Simulation summary

| Compound | Symmetry | Case | Theory | Remark | Result |
|---|---|---|---|---|---|
| gaseous Co(allyl)(CO) | - | name: (allyl)(carbonyl)cobalt | G0W0@ωB97X-D3(BJ)//ωB97X-D3(BJ) | not checked against measurements | vertical ionization energy from occupied level 1 (counted from the HOMO, degenerate levels as one) 7.0 eV; vertical ionization energy from occupied level 2 (counted from the HOMO, degenerate levels as one) 8.0 eV; vertical ionization energy from occupied level 3 (counted from the HOMO, degenerate levels as one) 8.2 eV; vertical ionization energy from occupied level 4 (counted from the HOMO, degenerate levels as one) 8.2 eV; vertical ionization energy from occupied level 5 (counted from the HOMO, degenerate levels as one) 9.4 eV; vertical ionization energy from occupied level 6 (counted from the HOMO, degenerate levels as one) 9.6 eV |
| amorphous In-Ga oxide (In:Ga = 2:1) | - | In atom (with a share of the trapped electrons; neighbours O at 2.19, 2.22, 2.26, 2.29 and 2.64 Å; nearest metal Ga at 2.66 Å; 1.75 Å from the defect) at an O vacancy (charge 0; the missing O was bonded to 1 In and 2 Ga; nearest metals In at 1.8 Å, Ga at 1.8 Å, Ga at 2.7 Å, Ga at 3.0 Å and In at 3.6 Å) | LAK on r2SCAN geometries | such values missed their lab check, which had only other elements; a learned potential made the glass; the structure isn't a minimum in HSE06; it may ionize in a larger cell | ¹¹⁵In NMR quadrupolar coupling parameter C_Q 284 MHz; EFG asymmetry parameter η 0.49 |
| bare Ir(111) | - | ordered monolayer of the sulfonic acid C12H26O3S (R-SO3H → RSO3* + ½ H2, R = dodecyl), 4.49 molecules per nm², 2 per cell | r2SCAN+rVV10 on rev-vdW-DF2 geometries | this kind of calculation missed its lab check; such changes were mostly too negative | ΔWF upon coating -1.96 eV |
| vacancy-compensated Lu-doped HfO<sub>2</sub> (monoclinic, P21/c) with 6.25% Lu on cation sites and 1.56% vacancies on O sites | - | epitaxial constraint: polar phase (111), biaxial strain -2%, orientation of lowest energy for this phase, 1 SQS, Hf<sub>30</sub>Lu<sub>2</sub>O<sub>63</sub> | r2SCAN+rVV10 | not checked against measurements; the monoclinic phase is strongly distorted | ΔE relative to the polar Pca2_1 film 14.9 meV per formula unit |
| monoclinic HfO<sub>2</sub> | - | substitutional W on the Hf site complexed with a vacant O site, charge 0, spin 1, on the O site with 4 Hf at a mean 2.20 Å, about C1 symmetry, nucleus: Hf with 7 O at 2.04 to 2.27 Å, 3.33 Å from the atom with the most spin | HSE06 | - | ∫(ρ↑ − ρ↓) dV over the atom's Voronoi cell 0.003 electrons; d-projected spin magnetization within the atom's PAW sphere 0.002 electrons |
| amorphous In-Ga-Zn oxide (In:Ga:Zn = 3:1:1) | - | O atom (of a hydroxyl; neighbours In at 2.21 Å (which has 6 O), In at 2.23 Å (6 O), In at 2.29 Å (6 O); H at 0.972 Å; 0.97 Å from the defect) at interstitial H (charge +1; as a hydroxyl; nearest metals In at 2.6 Å, In at 2.6 Å, In at 2.6 Å, Ga at 2.7 Å and In at 2.8 Å), 1 eV broadening, energy scale calibrated to ZnO's measured peak | r2SCAN with a full core hole | such values missed their lab check; a learned potential made the glass; includes a lasting rearrangement of the glass | O K-edge onset energy (σ = 0.25 Mb) 533.64 eV; O K-edge XAS intensity-weighted average energy (IWAE, 528–548 eV) 539.04 eV; position of the 1st of 2 absorption peaks at the O K edge 535.9 eV; O K-edge photoabsorption peak location (no. 2 of 2) 540.6 eV |
| amorphous indium-zinc oxide (1:2 In:Zn) | - | O atom (bonded to 1 In and 3 Zn; to 1 In and 2 Zn without the defect; 3.61 Å from the defect) at an O vacancy with two H 4.1 and 4.2 Å away (charge 0; as two H on metals; the missing O was bonded to 4 In; the metals nearest to the vacant site are In at 2.3 Å, In at 2.6 Å, In at 2.6 Å, In at 2.8 Å and Zn at 3.0 Å) | r2SCAN | such values missed their lab check; a learned potential made the glass | ¹⁷O NMR quadrupolar coupling parameter C_Q -1.29 MHz; EFG asymmetry parameter η 0.79 |
| gas-phase proton-transfer reaction YCl<sub>3</sub> + HCOOH → Y(HCOO)Cl<sub>2</sub> + HCl | - | - | PBE0-D3(BJ)//ωB97X-D3(BJ) | the same calculation in ωB97M-V missed its lab check on activation energies; the saddle lies below the separated products | H(TS) − H(separated reactants) at 298 K on the singlet (S = 0) surface -79.0 kJ/mol |
| Au on Si's site near the interface of pseudomorphic Si0.75Ge0.25 on Si(001) | - | 2.1 Å into the Si0.75Ge0.25 from interface 1, at a site bonded to 4 Si | HISS | one site in one model; shallow levels aren't counted | stable charge state at the VBM of Si<sub>0.75</sub>Ge<sub>0.25</sub> 1 e; thermodynamically stable charge state at E<sub>F</sub> = E<sub>CBM</sub> in Si<sub>0.75</sub>Ge<sub>0.25</sub> -2 e |
| gas-phase conversion of Mo(N(CH<sub>3</sub>)<sub>2</sub>)4 to Mo(N(CH<sub>3</sub>)<sub>2</sub>)3(SiH<sub>3</sub>) by Si<sub>2</sub>H<sub>6</sub> with elimination of SiH<sub>3</sub>N(CH<sub>3</sub>)<sub>2</sub> | - | - | PW6B95-D3(BJ)//ωB97X-D3(BJ) | not checked against measurements | H(TS) − H(separated reactants) at 298 K on the singlet (S = 0) surface 46.4 kJ/mol |
| amorphous Ga2O3 | - | Ga atom (bonded to 4 O; 2.50 Å from the defect) at interstitial H (charge +1; as a hydroxyl; nearest metals Ga at 2.4 Å, Ga at 2.4 Å, Ga at 2.5 Å, Ga at 2.5 Å and Ga at 2.6 Å) | r2SCAN | such values missed their lab check; a learned potential made the glass | gallium-71 quadrupolar coupling C_Q -15.1 MHz; EFG asymmetry parameter η 0.44 |
| amorphous gallium-zinc oxide (5:1 Ga:Zn) | - | O atom (bonded to 3 Ga; 2.94 Å from the defect) at an O vacancy with two H 2.7 and 4.2 Å away (charge +2; as one H on metal and a hydroxyl; the missing O was bonded to 3 Ga; the metals nearest to the vacant site are Ga at 2.0 Å, Ga at 2.1 Å, Ga at 2.4 Å, Ga at 2.8 Å and Ga at 3.4 Å) | HSE06 on r2SCAN geometries | such values missed their lab check; a learned potential made the glass | ¹⁷O NMR quadrupolar coupling parameter C_Q 5.70 MHz |
| AlSb | - | substitutional N on the Sb site, q = -1, S = 1/2, no scattering by free electrons or holes | r2SCAN + T-matrix and Boltzmann transport | this method missed its lab check on dopants that give free carriers; the defect's scattering is probably a little low; leaves out scattering by the defect's spin or reorientation | defect density required to reduce the lattice thermal conductivity by 10% at 300 K 2.8e+18 cm^-3; defect density required to reduce the lattice thermal conductivity by 50% at 300 K 4.6e+19 cm^-3 |
| Hf | P63/mmc | dissolved Ta | optB86b-vdW on r2SCAN geometries | the same calculation in r2SCAN missed its lab check on differences between solutes | equilibrium vacancy-mechanism diffusion activation energy Q, measured from its lowest-energy site 3.23 eV |
| Sn-for-Ni substitution at the (011) twin boundary of MnP-structure NiSi | - | segregant areal density 1.51 nm^-2 | PBEsol + Landauer transport | the same calculation in r2SCAN missed its lab check on pure metals' clean boundaries; may not be converged | solute-induced increase in specific grain boundary resistance 0.030 fΩ m²; resistance-area product 1.81 fΩ m²; average probability of electron reflection 50.8 %; Landauer conductance per unit cross-sectional area 0.2802 ×10¹⁵ S/m² |
| (110) face of bare molybdenum | - | ordered monolayer of the phosphonic acid C18H39O3P (R-PO(OH)2 → RPO3H* + ½ H2, R = octadecyl) | BEEF-vdW on rev-vdW-DF2 geometries | not checked against measurements; a small difference, which magnifies errors | differential reaction energy per molecule from 3.58 to 4.09 molecules/nm² (negative = favorable) -3.5 eV |